Simulation summary

According to optB88-vdW, tetragonal Al2GeS (I-42d) (4 GPa) has a mean atomic volume of 21 A^3/atom.
At the DFT (LDA) level, trigonal ZnHgTe2 (P3m1) (remark: doubtful: the gap is so narrow that the bands may be crossed or inverted) shows a calculated E_g^dir of 0.086 eV.
At the PBEsol+SOC level, tetragonal UGeSe (I4/mmm) (uniaxial [001] strain of +1%) (remark: doubtful) shows a magnetic moment of 0.4 Bohr magnetons per atom.
At the DFT-PBEsol level, LaPdAs (P-6m2) shows a mean atomic volume of 22 A^3/atom.
At the rev-vdW-DF2 level, trigonal GePbC (P-3m1) shows a density of states within about 0.2 eV of the Fermi energy of 0.190 states/eV per atom.
At the DFT-HSE06 level, tetragonal lanthanum cobaltate (P4/mbm) shows a calculated band gap E_g of 2.4 eV. Experiment gives LaCoO3 (perovskite, R-3c) a band gap of 0.8 eV (approximate value).
According to DFT-r2SCAN, Pt3AuSn8 (R-3) (at 4.5 GPa) has an a-axis length of 9.193 Å, a length of lattice vector c of 11.26 Å, a density of 10.47 g cm⁻³, an average nearest-neighbor distance ⟨d_NN⟩ of 2.661 Å, a min. Pt–1NN distance of 2.644 Å and a largest Pt–ligand distance in the first coordination shell of 2.684 Å.
At the DFT-r2SCAN level, tetragonal Sn3Al5 (P4/mmm) shows a mean atomic volume of 20 A^3/atom.